First-principles data

F interstitial at the Mo(110)/4H-SiC(0001) interface, at a coverage of 1.22 × 10¹⁴ atoms cm⁻²
functional: r2SCAN meta-GGA
remark: another sort of site lies lower; the contact is strongly strained; the reference site may not be converged; a lone dopant may differ; an idealized interface; this method failed its lab check on Si and Ge
E_seg (bulk 4H-SiC → interface): -4.32 eV
segregation energy from bulk Mo: -4.23 eV
ΔE_partition (4H-SiC → Mo): -0.09 eV

Mo0.5W0.5S2 on HfSe2
functional: r2SCAN+rVV10 with HSE06 band edges
conduction band offset Ec(Mo₀.₅W₀.₅S₂) − Ec(HfSe₂): 0.737 eV

Pt substituting for Ni at the NiSi(100)/Si(111) interface, at a coverage of 0.65 × 10¹⁴ atoms cm⁻²
functional: r2SCAN meta-GGA
remark: the contact is strongly strained; an idealized interface; this method failed its lab check
dopant energy at the interface relative to that in bulk NiSi: -0.68 eV

AuCu contact to SiGe (110)
functional: r2SCAN with HSE06 band edges
remark: this method failed its lab check
φBn: 0.74 eV
φBp: 0.29 eV

AuCu contact to Si (100)
functional: r2SCAN meta-GGA
interfacial energy per unit area (γ_int): 0.69 J/m2

tetragonal AlInP₂ (100) [zincblende (110)] on a tetragonal AlGaAs₂ (112) [zincblende (110)] substrate, fit 4
functional: r2SCAN+rVV10
remark: not checked against measurements
valence band offset Ev(AlInP₂) − Ev(AlGaAs₂): -0.35 eV
conduction band offset Ec(AlInP₂) − Ec(AlGaAs₂): 0.08 eV

Pt (100)/ML ZrS₂
functional: r2SCAN+rVV10
remark: the sheet didn't stay whole
unrelaxed work of adhesion: 1.992 J/m2
vertical separation dz at the interface: 2.085 Å
WF of the contact: 5.799 eV
VL shift on addition of the two-dimensional layer: -0.438 eV

α-Ge₃N₄ (101̄0)/cubic BaSnO₃ (110) stack
functional: r2SCAN+rVV10
work of separation: 1.69 J/m2
d_min (film–substrate): 1.83 Å
interfacial dipole: 1.37 eV

cubic AlAs (111)B on a cubic AlP (111)A substrate, fit 4
functional: r2SCAN+rVV10 with HSE06 band edges
remark: not checked against measurements
valence band offset Ev(AlAs) − Ev(AlP): 0.71 eV
conduction band offset Ec(AlAs) − Ec(AlP): 0.42 eV

a-Ti₀.₇Ta₀.₃O₁.₅₆N₀.₃₉ gate dielectric on GaSb
functional: r2SCAN with hybrid band edges
remark: a learned potential made the glass; this method failed its lab check
conduction-edge offset (Ti₀.₇Ta₀.₃O₁.₅₆N₀.₃₉ minus GaSb): 0.608 eV
valence-edge offset (barrier for holes from GaSb into Ti₀.₇Ta₀.₃O₁.₅₆N₀.₃₉): 2.64 eV

Y(0001) on HfO2(210) (polar orthorhombic hafnia structure)
functional: r2SCAN+rVV10
remark: this method failed its lab check
work of separation: 2.31 J/m2
work of adhesion (limited to the metal's work of cohesion): 2.31 J/m2
contact angle: 24 degrees

Cu3Pt on amorphous ZrO2
functional: r2SCAN with HSE06 band edges
remark: a learned potential made the glass; doubtful
φBp: 3.433 eV

Re (0001) on top of Ta-terminated Ta₂B (001)
functional: r2SCAN+rVV10
work of separation: 5.48 J/m2
work of adhesion (limited to the metal's work of cohesion): 5.48 J/m2
contact angle: 45 degrees
film–substrate separation: 2.29 Å

LaRh₂ contact to 6H-SiC (0001̄)
functional: r2SCAN meta-GGA
interfacial energy per unit area (γ_int): 0.78 J/m2

hexagonal Si₃N₄ (0001) on a rhombohedral NiBr₂ (0001) substrate
functional: r2SCAN+rVV10 with HSE06 band edges
valence band offset Ev(Si₃N₄) − Ev(NiBr₂): 1.10 eV
conduction band offset Ec(Si₃N₄) − Ec(NiBr₂): 3.61 eV

tetragonal Zr₃GeO₈ (001)/rhombohedral Sb₂Te₃ (0001) stack
functional: r2SCAN+rVV10
work of separation: 0.34 J/m2
d_min (film–substrate): 3.19 Å